DFT results

With r2SCAN+rVV10, we obtain for rhodium(001)/lithium metasilicate (100) an interfacial distance of 2.19 Å.
Calculations on CuZn(110)/BaO-terminated barium titanate (001) with r2SCAN+rVV10 yield an interfacial distance of 2.88 Å.